First-principles data

pristine W(110), reaction [C2H6N]* + HfI4 → I* + [C2H6N]HfI3 at a full inhibitor layer of bis(dimethylamino)dimethylsilane (bound by SiMe2(NMe2)2 → SiC4H12N* + C2H6N*; 1.3 per nm²), in-plane cell area 1.48 nm², pressure of the gas 10 Pa by transition-state theory on r²SCAN+rVV10 (remark: not checked against measurements; an unconfirmed saddle; with estimated vibrations) -> log10 of the frequency factor for reaction of the adsorbed molecule in s⁻¹ at 250 °C 12.1, log10[k(250 °C)/s⁻¹] for the adsorbed precursor state reacting 5.4, log10 of the reactive sticking coefficient at 250 °C -7.9